Simulation summary

| compound | space group | case | method | remark | result |
|---|---|---|---|---|---|
| F_Se defect in freestanding single-layer 2H-WSe₂ at +4% biaxial strain | - | - | dielectric-dependent range-separated hybrid r²SCAN | such values missed their lab check | transition level above valence band (+1/0) 0.86 eV; transition level below conduction band (+1/0) 1.09 eV; transition level relative to the vacuum level (+1/0) -4.99 eV |
| wurtzite AlN | #186 | Sc at the Al position complexed with an Al monovacancy, charge -1, spin 1, about Cs symmetry, nucleus: N with 4 Al at 1.89 to 1.90 Å, 2.91 Å from the atom with the most spin, mean of 2 alike | DD-PBE0 on HSE06 geometries | - | isotropic ¹⁴N hyperfine coupling a 1.75 MHz; axial ¹⁴N hyperfine coupling b (A∥ = a + 2b) 0.92 MHz; quadrupole coupling eQVzz/h of ¹⁴N -0.04 MHz; net spin on the atom (in its Voronoi cell) 0.031 electrons |